DFT results

NpB2 (P6/mmm) was studied in LDA, where its density of states within about 0.4 eV of the Fermi level equals 1.159 states/eV per atom and its largest spin moment on one atom equals 1.185 μB.
Within r²SCAN, La2YMn4Sn4 (Immm) (at 4 GPa) (remark: not the ground state) is found to have a density of states within about 0.4 eV of the Fermi level of 0.699 states/eV per atom, a spin polarisation near the Fermi level of -63.62 % and a largest spin moment on one atom of 4.012 μB.
Within r²SCAN, LaCu3O4 (Pm-3n) (at 12 GPa) is found to have a density of states within about 0.4 eV of the Fermi level of 0.385 states/eV per atom.
FeY6O12 (R-3) was studied in GGA-PBEsol, where its density of states within about 0.4 eV of the Fermi level equals 0.476 states/eV per atom and its spin polarisation near the Fermi level equals -27.01 %.
Ag2CuInS4 (Aem2) was studied in HSE, where its density of states within about 0.4 eV of the Fermi level equals 0.501 states/eV per atom.
Within v2-sregTM, Sn2MoZr2Se10 (P3m1) is found to have a density of states within about 0.4 eV of the Fermi level of 0.262 states/eV per atom.
MnLaNP (P4/nmm) (treated as non-magnetic) was studied in LDA, where its density of states within about 0.4 eV of the Fermi level equals 0.633 states/eV per atom.
Within GAM, Sc6Cu4AlIn (Pmmm) is found to have a density of states within about 0.4 eV of the Fermi level of 0.897 states/eV per atom.
Within vdW-DF-C09, ordered P4Se0.5S2.5 (C2/m) is found to have a density of states within about 0.4 eV of the Fermi level of 0.162 states/eV per atom.
Within optB88-vdW, In2Sb2B3N7 (Imm2) is found to have a density of states within about 0.4 eV of the Fermi level of 0.144 states/eV per atom.
Within r²SCAN, IrCoPbO6 (P-31c) is found to have a density of states within about 0.4 eV of the Fermi level of 0.621 states/eV per atom and an energy relative to the P312 order of 0.708 meV/atom.
Within HSE, Ga3Al5N7P (P3m1) (+2.25% shear strain between [1-100] and [0001]) is found to have a density of states within about 0.4 eV of the Fermi level of 0.044 states/eV per atom.
Mn2Co3Zn (P-3m1) was studied in PBEsol+SOC, where its density of states within about 0.4 eV of the Fermi level equals 1.006 states/eV per atom, its largest spin moment on one atom equals 2.519 μB and its largest orbital moment on one atom, in size equals 0.036 μB.
YBa2Ag3O6 (P4/mmm) (at 4 GPa) was studied in r²SCAN, where its density of states within about 0.4 eV of the Fermi level equals 0.105 states/eV per atom.
PuB12 (Fm-3m) (uniaxial strain ∥ [001]: +1%) was studied in LDA, where its density of states within about 0.4 eV of the Fermi level equals 0.293 states/eV per atom, its spin polarisation near the Fermi level equals 32.09 % and its largest spin moment on one atom equals 4.184 μB.
Within GGA-PBEsol, Co3Pt8 (C2/m) is found to have a density of states within about 0.4 eV of the Fermi level of 1.149 states/eV per atom, a spin polarisation near the Fermi level of -37.62 % and a largest spin moment on one atom of 2.055 μB.
C7H6N2S8 (C2) was studied in r2SCAN+D3(BJ) (remark: doubtful: a missing or small moment may come from starting with too little spin, or none), where its density of states within about 0.4 eV of the Fermi level equals 0.119 states/eV per atom.
NbHfPbSrO6 (P4/nmm) (in the BaPbHfNbO6 lattice) was studied in r²SCAN, where its density of states within about 0.4 eV of the Fermi level equals 0.368 states/eV per atom.
Al4NiCoRu2 (Immm) was studied in HSE, where its density of states within about 0.4 eV of the Fermi level equals 0.177 states/eV per atom.
Within GGA-PBEsol, Co8Ru4W2MoNb (I4mm) (under 7.5 GPa) is found to have a density of states within about 0.4 eV of the Fermi level of 0.859 states/eV per atom.
Within GGA-PBEsol, BiAgSb2Te4 (Pmmm) (remark: doubtful) is found to have a density of states within about 0.4 eV of the Fermi level of 0.489 states/eV per atom.
Ga6ZrMg (C2/m) (C2/m atomic arrangement) was studied in GGA-PBEsol, where its density of states within about 0.4 eV of the Fermi level equals 0.378 states/eV per atom and its energy relative to the P4/mmm order equals -0.903 meV/atom.
MoTaTi2C3 (P-1) (ordered P-1 structure with 80% unlike-atom pairs) was studied in HSE12, where its density of states within about 0.4 eV of the Fermi level equals 0.303 states/eV per atom.
ordered Al2Te0.75Se0.25 (Amm2) was studied in GGA-PBEsol, where its density of states within about 0.4 eV of the Fermi level equals 0.334 states/eV per atom.
Within r²SCAN, NiPd4 (R-3m) ((0001)-layered antiferromagnetic order) is found to have a density of states within about 0.4 eV of the Fermi level of 1.117 states/eV per atom, a largest spin moment on one atom of 1.096 μB and an energy relative to the ferromagnetic start of 23.42 meV per Ni atom.
Ga2Al6P6BiSb (Cm) (under 0.5 GPa) was studied in r²SCAN (remark: doubtful: the average over energy may be far from the value at the Fermi level itself, and can even change the other way), where its density of states within about 0.4 eV of the Fermi level equals 0.071 states/eV per atom.
Within HSE, ordered Sn0.5Ge0.5Pb2 (P-3m1) is found to have a density of states within about 0.4 eV of the Fermi level of 0.208 states/eV per atom.
Within rev-vdW-DF2, VNb3Se10 (Pm) ((001) biaxial strain, ε = -1%) is found to have a density of states within about 0.4 eV of the Fermi level of 0.257 states/eV per atom, an energy relative to the unstrained cell of 1.460 meV/atom and a mean in-plane stress, positive in tension of -0.921 GPa.
Within r2SCAN+rVV10, VPbO3 (P4/mmm) is found to have a density of states within about 0.4 eV of the Fermi level of 0.404 states/eV per atom.
Within r²SCAN, MnP-type SnPd is found to have a density of states within about 0.4 eV of the Fermi level of 0.250 states/eV per atom.
Within r²SCAN, Al4Ga2N3As3 (Cm) is found to have a density of states within about 0.4 eV of the Fermi level of 0.071 states/eV per atom.
TaZrSrBaO6 (I-4m2) was studied in HSE, where its density of states within about 0.4 eV of the Fermi level equals 0.174 states/eV per atom.